Computed values

zirconium(IV) selenide (P2<sub>1</sub>/c)
functional: DFT (PBEsol)
closest atom–atom distance: 2.604 Å

Ru-Pt-Ni compound Ru<sub>2</sub>PtNi (C2/m)
functional: DFT (PBE)
closest atom–atom distance: 2.582 Å

monoclinic AlGaO<sub>3</sub>
functional: DFT (PBEsol)
closest atom–atom distance: 1.766 Å

cubic CsO<sub>4</sub>Cl(110), film 11.4 angstroms in thickness
functional: DFT (PBE)
closest atom–atom distance: 1.459 Å

Al<sub>3</sub>NPSb (Cm)
functional: r2SCAN meta-GGA
closest atom–atom distance: 1.897 Å

monoclinic Cu2GeS3 (Cc)
functional: DFT (PBEsol)
closest atom–atom distance: 2.229 Å

theta-aluminum(III) oxide
functional: DFT-LDA
closest atom–atom distance: 1.751 Å

GST225 (Cm)
functional: r2SCAN meta-GGA
closest atom–atom distance: 2.711 Å

hafnium zirconium titanium nitride Hf<sub>3</sub>ZrTi<sub>2</sub>N<sub>6</sub> (C2/m)
functional: r2SCAN meta-GGA
closest atom–atom distance: 2.127 Å

ordered GaAs<sub>0.6</sub>Sb<sub>0.4</sub> (Cm)
functional: DFT (PBE)
closest atom–atom distance: 2.496 Å

Mn-Fe-Co-Ni compound MnFe<sub>2</sub>CoNi<sub>2</sub> (P2/m)
functional: DFT (PBE)
closest atom–atom distance: 2.449 Å

titanium vanadium cobalt silicide TiVCo<sub>2</sub>Si<sub>2</sub> (P2<sub>1</sub>/m)
functional: DFT-LDA
closest atom–atom distance: 2.216 Å

cobalt platinum nickel silicide CoPtNi<sub>2</sub>Si<sub>4</sub> (P2<sub>1</sub>/m)
functional: DFT (PBEsol)
closest atom–atom distance: 2.259 Å

Co6Pd (C2/m)
functional: DFT (PBE)
closest atom–atom distance: 2.457 Å

wolframite nickel tungsten oxide
functional: DFT (PBE)
closest atom–atom distance: 1.828 Å

Zr<sub>2</sub>CN (C2/m)
functional: DFT (PBE)
closest atom–atom distance: 2.309 Å

HfTiGeSi3 (C2)
functional: DFT (PBE)
closest atom–atom distance: 2.601 Å

ordered PbS<sub>0.4</sub>Se<sub>0.6</sub> (C2/m)
functional: DFT (PBE)
closest atom–atom distance: 3.011 Å

Au<sub>4</sub>O<sub>3</sub>S<sub>3</sub> (C2)
functional: DFT-LDA
closest atom–atom distance: 2.004 Å

sodium scandium chloride Na<sub>3</sub>ScCl<sub>6</sub> (P2<sub>1</sub>/c)
functional: DFT (PBE)
closest atom–atom distance: 2.489 Å

NiTi martensite
functional: DFT (PBEsol)
closest atom–atom distance: 2.509 Å

Ni-Cu-Al compound Ni<sub>2</sub>Cu<sub>2</sub>Al<sub>3</sub> (C2/m)
functional: DFT (PBE)
closest atom–atom distance: 2.487 Å

hafnium niobium nitride Hf<sub>5</sub>NbN<sub>6</sub> (C2/m)
functional: DFT (PBEsol)
closest atom–atom distance: 2.193 Å

TaVO5 (P21/m)
functional: DFT (PBEsol)
closest atom–atom distance: 1.589 Å